Calculated properties

| compound | system | theory | remark | result |
|---|---|---|---|---|
| Si vacancy defect near the (001) Si/HfO2 interface | 8.5 Å into the Si from interface 2, the lower (001) face of Si against HfO2, at a site bonded to 4 Si | TASK | one site in one model; a nearby site is lower; a lower state of another sort isn't counted; the same calculation in HSE06 missed its lab check | effective correlation energy U (charge +1) 0.36 eV; effective correlation energy U (charge 0) 0.84 eV; effective correlation energy U (charge -1) 0.24 eV |
| interstitial O in amorphous Ga-Zn oxide (Ga:Zn = 5:1) | at a site where it rests at charge 0 as a peroxide ion, with O bonded to Ga at 1.92 Å, Ga at 2.02 Å, and O bonded to Zn at 1.99 Å, Ga at 2.05 Å | HSE06 (relaxed in HSE06) | a learned potential made the glass; not checked against measurements, and a related check on crystals missed; one site in one model | effective correlation energy U -0.17 eV |
| N on O's site near the interface of amorphous Al2O3 on amorphous In3GaZn2O8 | 2.4 Å into the amorphous In3GaZn2O8 from interface 1, at a site bonded to 2 Ga + 1 Zn | r2SCAN meta-GGA | one site in one model; includes a wider rearrangement of the stack; not converged with the cell's size; the same calculation in HSE06 missed its lab check | effective correlation energy U (charge +3) 0.21 eV; effective correlation energy U (charge +2) 0.25 eV; effective correlation energy U (charge +1) -0.94 eV; effective correlation energy U (charge 0) 0.84 eV |
| an As vacancy near the interface of Al2O3 on In0.5Ga0.5As(110) | 5.0 Å into the In0.5Ga0.5As from interface 1, the upper (110) face of In0.5Ga0.5As against Al2O3, at a site bonded to 2 Ga + 2 In | r2SCAN meta-GGA | one site in one model; includes a wider rearrangement of the stack; not converged with the cell's size; the same calculation in HSE06 missed its lab check | effective correlation energy U (charge -1) 0.73 eV; effective correlation energy U (charge -2) -0.13 eV |
| O interstitial near the Al2SiO5/GaN(0001) interface | 5.4 Å into the GaN from interface 2, the N face, (000-1), of GaN against Al2SiO5, bonded to 4 Ga at charge +2, bonded to 3 Ga at charge -2 | HISS | one site in one model; includes a wider rearrangement of the stack; the defect moves or rebonds away from this site; the same calculation in HSE06 missed its lab check | effective correlation energy U (charge +1) 0.18 eV; effective correlation energy U (charge 0) 2.12 eV |
| O_i near the m-HfO2(001)/a-SiO2 interface | distance to interface 1 = 5.5 Å, in a-SiO2, CN(O) = 1 at q = +2, CN(Si) = 2 at q = -2 | HSE06 hybrid DFT | one site in one model; includes a wider rearrangement of the stack; the defect moves or rebonds away from this site; not converged with the cell's size; its depth differs with its charge; this method missed its lab check | effective correlation energy U (charge -1) -2.81 eV |
| N_O near the a-HfO2/a-InGa3Zn2O8 interface | 0.1 Å from interface 1 in a-InGa3Zn2O8, coordinated by 2 Hf and 1 In | TASK | one site in one model; includes a wider rearrangement of the stack; not converged with the cell's size; its depth differs with its charge; the same calculation in HSE06 missed its lab check | effective correlation energy U (charge +2) 0.35 eV; effective correlation energy U (charge +1) -0.12 eV; effective correlation energy U (charge 0) -1.20 eV |
| substitutional C on the Si site near the SiO2/4H-SiC(1-100) interface | 0.3 Å from interface 1 in a-SiO2, coordinated by 1 C and 3 O | HSE06 hybrid DFT | one site in one model; this method missed its lab check | effective correlation energy U (charge +1) -0.12 eV |
| interstitial O near the Si(001)/HfSiO4 interface | depth 0.5 Å into Si measured from interface 2, the lower Si(001) face facing HfSiO4, 3 Si bonding partners at charge +2, 2 Si at charge -2 | r2SCAN meta-GGA | one site in one model; its rebonding leaves an atom further out short of a bond; not converged with the cell's size; its depth differs with its charge; the same calculation in HSE06 missed its lab check | effective correlation energy U (charge 0) 5.92 eV |
| V_O near the interface of amorphous SiO2 deposited on monolayer MoS2 | d = 4.0 Å from interface 2 into a-SiO2, local coordination 2 × Si | HISS | one site in one model; the same calculation in HSE06 missed its lab check | effective correlation energy U (charge +1) -0.31 eV |
| interstitial H near the Ge(110)/GeO2 interface | z = 1.3 Å into a-GeO2 (z = 0 at interface 2), nearest bonded atoms 1 O at q = +1 and 1 O at q = -1 | HISS | one site in one model; its rebonding leaves an atom further out short of a bond; the H stays a proton, with its electrons on the stack's own atoms; its depth differs with its charge; the same calculation in HSE06 missed its lab check | effective correlation energy U (charge 0) -0.32 eV |
| interstitial H near the interface of SiO2 on Si0.5Ge0.5(001) strained to Si | z = 0.4 Å into a-SiO2 (z = 0 at interface 2), nearest bonded atoms 1 Si at q = +1 and 1 Si at q = -1 | HISS | one site in one model; includes a wider rearrangement of the stack; its rebonding leaves an atom further out short of a bond; its depth differs with its charge; the same calculation in HSE06 missed its lab check | effective correlation energy U (charge 0) 0.17 eV |